Simulation summary

| formula | case | method | remark | trap energy E_T − E_V for the +2/0 transition, with E_V of 4H-SiC [eV] |
|---|---|---|---|---|
| missing O atom near the interface of SiO2 with 4H-SiC(11-20) | 4.0 Å from interface 2 in a-SiO2, coordinated by 2 Si | HISS | one site in one model; not converged with the cell's size; the same calculation in HSE06 missed its lab check | 1.09 |